Calculated properties

transition-state theory on ωB97M-V//r²SCAN+rVV10 predicts that the reaction [C6H13S]* + Hf(NMe2)4 → NMe2* + [C6H13S]Hf(NMe2)3 (Hf(NMe2)4 = tetrakis(dimethylamido)hafnium) at a full inhibitor layer of hexanethiol (bound by HexSH + OH* → C6H13S* + H2O; 4.2 per nm²), less one molecule per cell, on OH-terminated amorphous HfO2 (6.7 OH nm⁻²) (1.19 nm² cell, gas at 10 Pa) (remark: not checked against measurements; from a constrained structure, not a true saddle; one patch of a glass that a learned potential made; the constraint may raise the top; with estimated vibrations) has an Arrhenius activation energy of the reaction from the adsorbed state at 250 °C of 0.80 eV, a log10 of the rate constant from the adsorbed state in s⁻¹ at 250 °C of 1.9 and a lg of the reactive collision probability at the surface at 250 °C of -9.5.